Calculated properties

PBE run on S-phase MgCuAl2, (001) slab, t_film = 3.5 Å finished: density of states within about 0.2 eV of the Fermi energy = 0.815 states/eV per atom
PBEsol run on CoNiSi2 in No. 4 finished: density of states within about 0.2 eV of the Fermi energy = 0.402 states/eV per atom
PBE run on TiTaSi4 in P21/m, (010) surface, 5.4 Å film finished: density of states within about 0.2 eV of the Fermi energy = 0.507 states/eV per atom
WC run on ordered Hf0.5Zr0.5Si in No. 11 finished: density of states within about 0.2 eV of the Fermi energy = 0.253 states/eV per atom
LDA run on AgCdSb3 in No. 107, two-dimensional structure, thickness 1 layer finished: density of states within about 0.2 eV of the Fermi energy = 0.375 states/eV per atom
PBEsol run on NiAs-type titanium monosulfide, (10-10) slab, t_film = 8.3 Å finished: density of states within about 0.2 eV of the Fermi energy = 1.131 states/eV per atom
PBE run on SnPtSe4 in No. 12 finished: density of states within about 0.2 eV of the Fermi energy = 0.119 states/eV per atom
PBE run on Sn in Imma, (100) surface, 11.5 Å film (remark: doubtful: the k-mesh, or the interpolation on it, may be too coarse) finished: density of states within about 0.2 eV of the Fermi energy = 0.455 states/eV per atom